Within r2SCAN+rVV10//rev-vdW-DF2, Si3H8* → SiH3SiHSiH3* + H* on Co/Si-terminated CoSi(100) with 3.4 preadsorbed CH2CHCH2 per nm² (1.17 nm² cell) (remark: not checked against measurements; the layer rearranges into a higher form than its reference, and a lower one may exist; it may split as it lands; the slab's lower magnetic state isn't used) is found to have a reaction energy E_rxn, non-interacting separate adsorbates of 0.23 eV.

N* on Mo(321) with 12.6 pre-adsorbed NH* per nm² (1.11 nm² cell) was studied in rev-vdW-DF2 (remark: this method missed its lab check on clean surfaces), where its E_f (vs. NH3(g), H2(g)) equals -0.46 eV and its change in adsorption energy relative to the clean surface (positive = weaker binding) equals 0.39 eV.

Within hybrid DFT (HSE06), a Ga vacancy with added H near the interface of Si3N4 on the polar faces of Al0.25Ga0.75N (3.2 Å into the Al0.25Ga0.75N from interface 1, the metal face, (0001), of Al0.25Ga0.75N against Si3N4) (remark: one site in one model) is found to have a net spin polarization N↑ − N↓ in charge state -1 of 1 Bohr magnetons, a shortest interatomic distance from the H atom to a bonded neighbour, N, charge state -1 of 1.027 Å, an intrinsic atomic orbital charge, H atom, q = -1 of 0.32 e and a largest Hirshfeld atomic magnetic moment, on N, in charge state -1 of 0.76 Bohr magnetons.

SiH3SiHSiH3 adsorbed on silicon-terminated CoSi2(111) with a precoverage of 3.4 ethylcyclopentadienyl per nm² (1.49 nm² cell) was studied in optB88-vdW//rev-vdW-DF2 (remark: the same calculation in rev-vdW-DF2 missed its lab check on clean surfaces; an adsorbate has partly split; a bond is so stretched that an adsorbate may be little more than its pieces; an adsorbed state may be short-lived; the layer has a lower arrangement that the search missed; the clean surface was searched harder than the layer; the clean surface's cell may differ in width), where its change in adsorption energy relative to the clean surface (positive = weaker binding) equals 1.83 eV.

Within RPBE, an ordered alloy formed by replacing 1 out of every 8 Ti atoms with Ta in TiN (space group No. 225) (neutral Ti7TaN8 cell of symmetry Fm-3m) is found to have an average lattice parameter a referred to the host unit cell of 4.297 Å.

Within LC-ωPBE-D3(BJ)/SMD//B3LYP-D4, the reaction of CH3C(O)OOH with SiH2(NH2)(SiH3) in water to give CH3COOH and SiH2(NH2)(OSiH3) (undissociated molecules at 1 mol/L in pure water, no explicit solvent) (remark: checked against only a few measurements) is found to have a Gibbs free energy of reaction at 25 °C of -527.2 kJ/mol.

the reaction Sc(N(CH3)2)3(g) + SiHCl3(g) → ScSi(s) + 14/5 CH3NCH2(g) + 1/5 HCN(g) + 1/2 H2(g) + 1/5 CH4(g) + 3 HCl(g) was studied in RPBE//rev-vdW-DF2 (remark: this method missed its lab check, putting depositions too far uphill), where its reaction energy without zero-point or thermal corrections equals 4.53 eV, its ΔG_rxn (200 °C, each gas at 1 bar) equals 0.94 eV, its ΔG_rxn (300 °C, each gas at 1 bar) equals 0.29 eV and its ΔG_rxn (400 °C, each gas at 1 bar) equals -0.35 eV.

Within harmonic transition-state theory on optB88-vdW//rev-vdW-DF2, CH3CH2CH* → CH3CH2C* + H* on Si-terminated HfSi(210) (b < c < a) (remark: the same calculation in rev-vdW-DF2 missed its lab check on barriers) is found to have a decadic logarithm of the forward rate coefficient in s⁻¹ at 200 °C of 2.8, a decadic logarithm of the forward rate coefficient in s⁻¹ at 300 °C of 4.7, a decadic logarithm of the forward rate coefficient in s⁻¹ at 400 °C of 6.0 and a log10 kb (s⁻¹ per site, unit coverages) at 300 °C of 6.9.